Calculated properties

AsAu₁₀Sb in R32 / LAK / density of states within about 0.4 eV of the Fermi energy 0.289 states/eV per atom
AsGa₂In₃Sb₄ in R3m / r²SCAN / density of states within about 0.4 eV of the Fermi energy 0.059 states/eV per atom
BFeNi in Amm2, copper-on-nickel substitution (Cu_Ni) (site 2 of 3), 1 out of 8 / PBE / density of states within about 0.4 eV of the Fermi energy 0.799 states/eV per atom / near-E_F spin polarization -32.32 % / net μ_spin per cell 15.55 μ_B / max. atomic spin moment m_s 2.085 μ_B
L10 HgPd, cadmium-on-mercury substitution (Cd_Hg), 1 out of 16 / PBE / density of states within about 0.4 eV of the Fermi energy 0.293 states/eV per atom